formula & space group & system & functional & remark & result \\
\hline
Sr3MgIn & C2/c & Sn substituting for In, 1 in 6 & rMS-RPBEl & - & energy of substitution -0.55 eV \\
Ca2MgPd3As4 & P-4m2 & Au substituting for Pd (4-fold site), 1 in 12 & optB88-vdW & - & DOS within ~0.4 eV of E_F 0.354 states/eV per atom \\
Ti3TaC2N2 & R-3m, rhombohedral & neutral Ti vacancy defect (next to 6 N), relative to the pure elements, supercell of 32 atoms & r²SCAN+SOC & - & formation energy E_f 3.88 eV \\
PdIn & Pm-3m & Cr substituting for Pd, 1 in 16 & PBEsol & doubtful & total magnetic moment per cell 3.137 Bohr magnetons \\